We ran rMS-RPBEl on the (11-20) surface plane of hexagonal VSi2 (9.8 Å film) and found that its D(E) averaged from about 0.2 eV below to about 0.2 eV above E_F is 0.586 states/eV per atom.
We ran HISS on the (100) surface plane of tetragonal Zr2TiGa2 (P4/mbm) (10.5 Å film) and found that its D(E) averaged from about 0.2 eV below to about 0.2 eV above E_F is 0.404 states/eV per atom, its spin polarisation of the electronic states near the Fermi level is 2.60 % and its max. atomic spin moment m_s is 1.508 Bohr magnetons.